Computed values

Q: What does r²SCAN ΔSCF on r²SCAN+rVV10 geometries give for an Al atom (bonded to 3 C, and to O of the surface) of intact adsorbed AlEt3 on dried a-SiO$_{2}$ slab with a free OH coverage of 1.4 nm⁻² and strained Si exposed at the surface (surface coverage 0.69 nm⁻²) (remark: its lab check passed, but had no case like this; one small patch, and a learned potential made the glass; the surface is metastable, as it has a lower form; its calibration, in a metal, may not carry over; at best metastable, as a reacted form is lower)?
A: The Al 2p3/2 BE (vs. E$_{vac}$ of the adsorbate-free surface, one-point calibration to experiment) is 77.65 eV.

Task: estimate the r²SCAN ΔSCF on r²SCAN+rVV10 geometries result for a surface Al atom (bonded to 3 N and F; 1.8 Å below the adsorbate-free surface's top heavy atom; Al-N 1.86 to 1.93 Å, Al-F 1.90 Å) beside intact adsorbed AlCl3 on AlN(0001), with three F for every four top Al atoms (coverage 1.00 per nm²) (remark: its lab check passed, but had no case like this; the slab has an unscreened polarization field; partly dissociated, with a bond stretched by over 18%; the slab's own field lowers the top's lines by roughly 0.55 eV against the substrate's; its calibration, in a metal, may not carry over; at best metastable, as a reacted form is lower; a bond of the surface opens).
Answer: Al 2p3/2 BE (vs. E$_{vac}$ of the adsorbate-free surface, one-point calibration to experiment) 80.88 eV

Q: What does PBEsol ΔSCF on r²SCAN+rVV10 geometries give for a surface Al atom (bonded to 9 Al, and to O of the adsorbate; level with the adsorbate-free surface's top heavy atom; one of 4 alike) beside the adsorbed product of the step O2 → O* + O* (O2 dissociates at its O-O bond) on bare Al(111) (coverage 0.91 per nm²) (remark: its lab check passed, but had no case like this; the product may have lower forms)?
A: The Al 2p3/2 BE (vs. E$_{F}$, one-point calibration to experiment) is 73.07 eV and the XPS chemical shift of Al 2p3/2 from the substrate component is 0.43 eV.

Q: What does r²SCAN ΔSCF on r²SCAN+rVV10 geometries give for a surface Al atom (bonded to 3 O, and to O of the adsorbate; 0.6 Å below the adsorbate-free surface's top heavy atom) beside reacted EtOH (split into C2H5O (on Al) and H (on O)) on bare amorphous Al2O3 (coverage 0.90 per nm²) (remark: one small patch, and a learned potential made the glass; its calibration, in a metal, may not carry over; other products may be lower)?
A: The Al 2p3/2 BE (vs. E$_{vac}$ of the adsorbate-free surface, one-point calibration to experiment) is 79.97 eV.